Calculated properties

With r2SCAN meta-GGA, we obtain for a neutral Hf vacancy (site 1 of 2) in Hf2Zr2NbS10 (P3m1) (45-atom cell, from the pure elements) (remark: doubtful: it includes the strain energy of another functional's geometry) a defect formation energy of 7.79 eV.

With r2SCAN meta-GGA, we obtain for a neutral missing Ga atom (V<sub>Ga</sub>) (site 2 of 5) in ordered Ga<sub>0.875</sub>Al<sub>0.125</sub>Sb (No. 25) (32-atom cell, from the pure elements) a defect formation energy of 2.44 eV.

Calculations on a neutral Cu-on-Pd antisite defect (Cu<sub>Pd</sub>) in CuPd<sub>2</sub>Ta (No. 139) (32-atom cell, from the pure elements) with PET-OMat-S (machine-learned potential) yield a defect formation energy of 1.11 eV.

Calculations on a neutral Bi-on-Mg antisite defect (Bi<sub>Mg</sub>) in BiMg<sub>2</sub>O<sub>4</sub> (No. 141) (28-atom cell, from the pure elements) with SevenNet-l3i5 (machine-learned potential) yield a defect formation energy of 3.26 eV.